Calculated properties

[r²SCAN] low-density amorphous structure of InGaZnO4 at 5.24 grams per cubic centimetre, O atom (bonded to 1 Ga and 2 Zn; to 1 In, 1 Ga and 1 Zn without the defect; 1.63 Å from the defect) at an O vacancy (charge +2; the missing O was bonded to 1 In, 2 Ga and 1 Zn; nearest metals Ga at 1.9 Å, Ga at 2.0 Å, Zn at 2.1 Å, In at 2.5 Å and Zn at 3.7 Å) (remark: not checked against measurements; a learned potential made the glass; includes a lasting rearrangement of the glass; without the cell's charged background, about 0.2 eV higher per unit of positive charge; with the core hole its sign may differ): initial-state O 1s binding-energy shift (relative to its element's mean in the defect-free film) = -0.01 eV, initial-state O 1s binding-energy shift (relative to the same atom without the defect) = 0.67 eV